compound  symmetry  system  functional  result
perovskite bismuth indate  Pna21, #33  -  G₀W₀@r2SCAN (with r2SCAN's spin-orbit coupling added)  calculated least direct gap by G0W0 with spin-orbit coupling 4.09 eV; calculated excess of the least direct gap over the band gap by G0W0 with spin-orbit coupling 0.07 eV
CuIn3Se5  P1  -  r2SCAN+rVV10  lattice thermal conductivity along a at 300 K by the Boltzmann equation in r2SCAN 3.07 W/(m K); lattice thermal conductivity along b at 300 K by the Boltzmann equation in r2SCAN 3.21 W/(m K); lattice thermal conductivity along c at 300 K by the Boltzmann equation in r2SCAN 3.59 W/(m K); free path beyond which half of the heat is carried at 300 K by the Boltzmann equation in r2SCAN 80.3 nm; mean lattice thermal conductivity with one isotope of each element at 300 K by the Boltzmann equation in r2SCAN 3.29 W/(m K); share of the heat-carrying phonons' scattering that is by four-phonon collisions at 300 K by the Boltzmann equation in r2SCAN 12.0 %
Pt-Au-Zn compound Pt6AuZn5  Immm, #71  (121)-oriented surface  r2SCAN  work function 4.92 eV
Ag2CdSiTe4  I-4, #82  temperature: 600, bands: hse06, carriers: holes, doping: 19  strained cells' levels (r2SCAN, without spin-orbit coupling)  holes' deformation potential 2.4 eV
shandite Ni3Pb2S2  -  -  r2SCAN  spin polarisation of the current, negative for the minority spin 0.00 %; lowest plasma frequency of any direction 1.91 eV; highest plasma frequency of any direction 2.09 eV; resistivity times mean free path 35.1 10⁻¹⁶ Ω m²; resistivity times mean free path, along the best axis 32.5 10⁻¹⁶ Ω m²; resistivity times mean free path, along the worst axis 41.9 10⁻¹⁶ Ω m²
barium silver oxide (Ba6AgO2)  C2/c, #15  -  HSE06  density 3.77 g/cm³; energy above competing phases 57 meV/atom
barium metavanadate (BaV2O6)  C222, #21  -  LDA  density 4.17 g/cm³
schafarzikite-type NiSb2O4  -  -  r2SCAN+U  bulk modulus 65 GPa
strontium silver selenide (SrAg2Se2)  P-3m1, #164  -  HSE06, with r2SCAN's spin-orbit correction  calculated band gap in the photodiode 1.37 eV
cobalt niobium oxide (CoNbO4)  C2/m, #12  -  r2SCAN+U  density 5.08 g/cm³
BaMo2O4(PO4)2  P21/c, #14  -  HSE06  calculated band gap 4.49 eV
CaSb3O7  Pnma, #62  -  r2SCAN  energy of formation -1.68 eV per atom
Cu2BeSnSe4  I-4  -  MPB, on r2SCAN with the gap of HSE06  least pitch of two waveguides at 1550 nm 1148 nm
Ba-Cd compound BaCd  Cmcm, #63  (010)-oriented surface  r2SCAN+rVV10  work function 2.35 eV
CsLiCrO4  P21/c  -  r2SCAN  volume 17.5 Å³ per atom
Al2GeTe  I-42d  -  derived from AMSET without the carriers' screening of phonons (r2SCAN's bands fitted to HSE06's, with spin-orbit coupling), and from the phonons' Boltzmann equation (r2SCAN+rVV10)  peak figure of merit with holes at 900 K for the lattice scaled from 300 K 0.413